First-principles data

crystal & functional & remark & closest Cu separation at the energetically most favourable adsorption site [Å] & height h at the preferred adsorption site, above the top atom of the clean surface [Å] & atoms-in-molecules (AIM) charge at the lowest-energy site [e] & magnitude of the adatom's Hirshfeld magnetic moment (spin only) at the lowest-energy site [μB] \\
\hline
lone Co adatom on the Ge-alloyed Cu(111) surface, with Ge in 25% of top-layer sites & r²SCAN+rVV10 & the added element's arrangement is assumed & 2.35 & 1.62 & 0.23 & 2.04 \\